the reaction HCl* → Cl* + H* on Si-terminated Mo3Si(110) precovered with 8.9 Cl per nm², 1.35 nm² cell
functional: rev-vdW-DF2
remark: the layer rearranges into a higher form than its reference, and a lower one may exist
Cl-H bond length in the transition state (breaking bond): 1.50 Å
TS imaginary mode frequency with a frozen slab (absolute value): 584 cm⁻¹
net adsorbate charge at the transition state from Bader analysis: -0.26 e
ZPE correction to Ea,fwd: -0.08 eV